[PBE] orthorhombic TaIrB2 [Pnma]: average volume per atom = 11.1 Å³/atom
[PBE0] tetragonal SrHfO3 [P4mm]: average volume per atom = 14.0 Å³/atom
[r2SCAN+rVV10] rhombohedral Be2NiO4 [R-3m]: average volume per atom = 8.5 Å³/atom
[r²SCAN] monoclinic Ag2MgTiS4 [C2/m]: average volume per atom = 20.9 Å³/atom